DFT results

[MACE-MPA-0 (machine-learned potential)] EuGe2-type CaSi2 in P-3m1: relative total energy (R-3m phase taken as zero) = 28.56 meV per atom
[rSCAN] simple cubic elemental bismuth in Pm-3m (remark: doubtful: it includes the strain energy of another functional's geometry): relative total energy (R-3m phase taken as zero) = 68.11 meV per atom